Simulation summary

[transition-state theory on rev-vdW-DF2//r2SCAN+rVV10] amorphous HfO₂ surface bearing 6.7 OH groups per nm², reaction O-H* + Si(nPr)Cl3 → O-Si(nPr)Cl2* + HCl (Si(nPr)Cl3 = trichloro(propyl)silane), lateral cell area 1.19 nm², under 10 Pa of gas (remark: this method missed its lab check on sticking probabilities; a higher saddle may lie on the way; includes a rearrangement of the surface; one patch of a glass that a learned potential made; other bonds change too; the saddle may be that of another motion): log10 of the net turnover frequency in s⁻¹ at 150 °C, neglecting competing reactions = 1.3, log10 of the net turnover frequency in s⁻¹ at 250 °C, neglecting competing reactions = 0.7, log10 of the net turnover frequency in s⁻¹ at 350 °C, neglecting competing reactions = 0.3, log10 of the net turnover frequency in s⁻¹ at 450 °C, neglecting competing reactions = 0.1